- zinc-blende SiGe (space group F-43m), Sn on Ge's site next to interstitial F, an ordered alloy, charge -1, atom: Sn with 4 Si at 2.55 to 2.63 Å, part of the defect: r2SCAN ΔSCF (remark: such values missed their lab check, which had only other elements; the reference defect: metastable, as the same atoms form a lower defect; one k-point can split like atoms by about 0.3 eV) Sn 3d XPS chemical shift vs. Sn on the Ge site (q = 0) -0.58 eV, Sn 3d initial-state CLS vs. Sn_Ge (q = 0) -0.54 eV, final-state contribution to the Sn 3d core-level shift relative to Sn on the Ge site in charge state 0 -0.04 eV